Within PET-MAD-S 1.6 (machine-learned potential), AlB2N2P (Imm2, orthorhombic) (remark: without LO-TO splitting) is found to have a top optical phonon of 1291 cm-1.